Computed values

DFT-PBE run on Cu2ScGaO4 [P-3m1] finished: computed band-gap energy = 0.87 eV
DFT (LDA) run on ordered MoSe0.75Te1.25 [P3m1], strained +3.38% in shear between [1-100] and [0001] (remark: doubtful: the gap is so narrow that the bands may be crossed or inverted) finished: computed direct gap E_g,dir = 0.797 eV
PET-OMat-S (machine-learned potential) run on GeSi5 [P3m1], biaxial ε_∥ = +0.75%, (0001) plane finished: average volume per atom = 21.1 Å³ per atom
revPBE+D3(BJ) run on β-tridymite silicon dioxide finished: electron band mass = 3.76 m₀; vs experimental value: SiO2 (amorphous): electron mass = 0.5 m_e (film, tunnelling effective mass, thermally grown thin oxide, Fowler-Nordheim tunnelling)
DFT-PBEsol run on AlBAs2 [R3m] finished: average volume per atom = 18.2 Å³ per atom
DFT-PBE run on HfSnS3O [Cm] finished: direction-averaged hole mass m_h (harmonic mean) = 0.984 m₀
DFT-PBEsol run on TiF3 (titanium(III) fluoride) [R-3c], in the InF3 lattice finished: magnetic moment = 0.25 μB per atom
PET-MAD-S 1.6 (machine-learned potential) run on rocksalt magnesium sulphide [Fm-3m], strained +5.4% in shear between [001] and [110] finished: energy difference ΔE with respect to the unstrained lattice = 9.001 meV atom⁻¹, shear stress τ = 3.047 GPa